Calculations on a H–H defect pair (H_i–H_i) in low quartz (SiO2) (charge 0, atom: O with 2 Si at 1.60 to 1.62 Å, 2.2 Å from the defect) with DFT (r2SCAN) yield a ground-state Bader charge of O of -1.62 e and a Δq_Bader(O) relative to the pristine bulk of 0.00 e.